Calculated properties

Crystal  Symmetry  Case  Method  Mean outward NN displacement Δr around the defect [Å]  Maximum change in position of a host atom [Å]
Pb₄SSe₂Te  No. 160  V_Pb× (next to 6 Se), calculated in a cell of 32 atoms  r2SCAN  0.101  0.131
V3Cr5  Im-3m  neutral V-on-Cr antisite (next to 2 Cr and 6 V), 32-atom cell  r2SCAN  0.025  0.028
PbCdS₂  No. 1  S_Pb× (site 3 of 3), calculated in a cell of 24 atoms  r2SCAN  -0.055  0.487
Ta₇Mo  No. 47  Ta_Mo×, calculated in a cell of 32 atoms  r2SCAN  0.047  0.057
Mo₄S₇Te  No. 156  V_Mo× (site 4 of 4), calculated in a cell of 36 atoms  r2SCAN+D3(BJ)  -0.008  0.211
YScAgIn  No. 216  Y_In×, calculated in a cell of 32 atoms  r2SCAN  0.063  0.182
V₃Au₂  No. 139  Vac_V× (8-fold site), calculated in a cell of 25 atoms  r2SCAN  -0.074  0.081
SrCa₂YSe₄  No. 10  Ca_Se× (next to 3 Ca, 2 Sr and 1 Y), calculated in a cell of 32 atoms  r2SCAN  0.173  0.611